Calculations on Fm-3m Cu(100) on Cmc21 SrBi2Ta2O9(100) with r²SCAN+rVV10 yield a shortest interfacial contact distance of 1.92 angstrom and a dipole potential step across the interface of -1.01 eV.